We ran r²SCAN on a substitutional silicon atom in iridium (Ir) (space group Fm-3m) (remark: not checked against measurements) and found that its solution energy of Si relative to bulk Si is -0.47 eV.
When the gas-phase EI fragmentation CHCl2Br + e⁻ → [CCl2Br]⁺ + H + 2e⁻ is calculated with ωB97M-V//ωB97X-D3(BJ), the thermochemical threshold E_th(0 K) is 11.86 eV.
We ran B3LYP-D4/C-PCM on the aqueous cleavage of the Si-Si bond of Si(SiH3)(PH2)(OH)-SiH3 (a cluster model of silicon with phosphorus) by water (extra explicit H2O: 3, medium: pure water, mechanism: associative) (remark: this method missed its lab check) and found that its G(top) − G(bottom) at 25 °C for the two points that set the ωB97M-V barrier is 117.5 kJ mol⁻¹.
When N on O's site in a stack of amorphous HfO2 and amorphous SiO2 between TiN(001) electrodes with 1.7 more O per nm² (10.5 Å from the electrode's outer plane at interface 1 (with the amorphous HfO2) and 1.7 Å from the boundary between the oxides, in the amorphous HfO2, at a site bonded to 3 Hf, 8.6×10¹³ per cm²) is calculated with r²SCAN (remark: one site in one model; includes a wider rearrangement of the stack; not checked against measurements), the defect formation energy at the electrode Fermi level, referenced to N2 and O2 molecules is 2.43 eV.
When an In atom (bonded to 6 O; 2.89 Å from the defect) at interstitial H (charge +1; as a hydroxyl; nearest metals Ga at 2.5 Å, Ga at 2.6 Å, Ga at 2.7 Å, In at 2.8 Å and Zn at 2.8 Å) in non-crystalline InGaZnO4 formed by cooling at 270 kelvin per picosecond is calculated with LAK on r²SCAN geometries (remark: such values missed their lab check, which had only other elements; a learned potential made the glass), the C_Q(¹¹⁵In) is -270 MHz.
When an isolated pair of neutral F and Cr atoms (lowest electronic state found, spin-unrestricted) is calculated with scalar-relativistic r²SCAN, the number of excess majority-spin electrons at a distance of 1.5 Å is 5.
When a Si atom (bonded to 3 Cl and Si, and to O of the surface) of intact adsorbed Si2Cl6 on a-Al2O3 with OH coverage of 7.2 nm⁻² (coverage = 0.90/nm2) is calculated with r²SCAN ΔSCF on r²SCAN+rVV10 geometries (remark: not checked against measurements; one small patch, and a learned potential made the glass; the surface is metastable, as it has a lower form; a bond of the surface opens), the BE(Si 2p3/2) − BE(Si 2p3/2, Si bonded to 3 Cl and Si in Si2Cl6 gas) is -1.28 eV, the initial-state Si 2p3/2 CLS vs. Si with 3 Cl and one Si as nearest neighbors in Si2Cl6 vapor is -0.42 eV and the relaxation contribution to the Si 2p3/2 chemical shift, referenced to silicon bonded to 3 Cl and one Si in the free Si2Cl6 molecule is -0.86 eV.
We ran harmonic transition-state theory on optB88-vdW//rev-vdW-DF2 on NHN* → N2* + H* on the N-terminated ε-TaN(10-11) surface (remark: the same calculation in rev-vdW-DF2 missed its lab check on barriers) and found that its log10 of the forward rate coefficient in s⁻¹ at 200 °C is -0.3, its log10 of the forward rate coefficient in s⁻¹ at 300 °C is 2.0, its log10 of the forward rate coefficient in s⁻¹ at 400 °C is 3.7 and its 300 °C reverse rate constant per site at unit coverages, log10(k/s⁻¹) is -2.2.